PBEsol (partly with r2SCAN force constants) + T-matrix and Boltzmann transport gives a B-on-P substitution in 3C-gallium phosphide (1E20 defects/cc, defect charge -2, free-carrier scattering off) (remark: the same calculation in r2SCAN missed its lab check on dopants that give free carriers; the defect's scattering is probably a little low) a lattice thermal conductivity at 300 K with defect scattering from force-constant changes only of 71.5 W/m·K.

r2SCAN meta-GGA gives an O atom (bonded to 3 In; 3.42 Å from the defect) at interstitial H (charge -1; as a hydroxyl; nearest metals In at 2.5 Å, In at 2.5 Å, In at 2.6 Å, Zn at 2.9 Å and Ga at 3.1 Å) in amorphous form of InGaZnO<sub>4</sub> (remark: such values missed their lab check; a learned potential made the glass; metals trap two of the electrons, and in HSE06 such forms are almost never as stable as charge +1; includes a lasting rearrangement of the glass) a ¹⁷O NMR quadrupolar coupling parameter C_Q of 5.15 MHz and an EFG tensor asymmetry of 0.31.

PBE0-D3(BJ) gives the gas-phase reaction BH2(NiPr2) → BH2(NHiPr) + propene (remark: not checked against measurements) an enthalpy of activation at 298 K (one step) of 333.8 kJ mol⁻¹ and a one-step entropy change on activation at 298 K and 1 bar of 22 J/(mol K).

PBEsol on r2SCAN+rVV10 geometries predicts that perovskite SrTiO3 with 1 Ge for Ti in 8 formula units (stress-free, space group R-3, pseudocubic axes a ≤ b ≤ c) (remark: this method missed its lab check; its symmetry isn't settled) has a high-frequency dielectric constant along a of 6.03, a relative permittivity at optical frequencies for E ∥ b of 6.03 and a high-frequency dielectric constant along c of 6.03.

HSE06 ΔSCF on r2SCAN geometries predicts that an In atom (neighbours O at 2.13, 2.22, 2.25, 2.27 and 2.36 Å; H at 1.91 Å; nearest metal Ga at 3.17 Å; 1.91 Å from the defect) at an O vacancy holding one H (charge +1; as H on metal; the missing O was bonded to 3 In and 1 Ga; nearest metals In at 2.1 Å, Ga at 2.2 Å, In at 2.3 Å, In at 2.7 Å and Zn at 3.0 Å) in amorphous In-Ga-Zn oxide (In:Ga:Zn = 4:1:1) (remark: not checked against measurements; a learned potential made the glass; without the cell's charged background, about 0.2 eV higher per unit of positive charge) has a core-electron binding energy shift ΔCEBE of In 3d from the In mean in the defect-free film of 0.52 eV.

transition-state theory on rev-vdW-DF2//r2SCAN+rVV10 predicts that the reaction HfCp2Me2 → Hf(C5H5)2Me* + Me* (HfCp2Me2 = bis(cyclopentadienyl)dimethylhafnium) on pristine TiN(100) (1.16 nm² surface unit cell, gas-phase pressure of 10 Pa) (remark: this method missed its lab check on sticking probabilities) has a log10 k<sub>fwd</sub> (k<sub>fwd</sub> in s⁻¹, adsorbed reactant) at 250 °C of 2.2.

ωB97M-V//r2SCAN+rVV10 predicts that Mo(CO)6 adsorbed on a full inhibitor layer of pyridine (bound by pyridine → pyridine*; 0.9 per nm²) on amorphous Al2O3 with 7.2 OH per nm² (1.11 nm² cell) (remark: not checked against measurements; one patch of a glass that a learned potential made; the slab has a lower form) has an E<sub>ads</sub> of the molecule (negative = bound) of -0.94 eV.

rev-vdW-DF2 gives SiH<sub>3</sub>OH(ads) → SiH<sub>2</sub>OH(ads) + H(ads) on Si-terminated tetragonal WSi<sub>2</sub>(112) a breaking Si-H bond distance at the TS of 1.56 Å, a rigid-slab imaginary frequency at the first-order saddle point, given as a positive number of 230 cm-1, a net charge on the adsorbate at the saddle point (Bader partitioning) of -0.32 e and a ZPE correction to E<sub>a</sub>,fwd of -0.05 eV.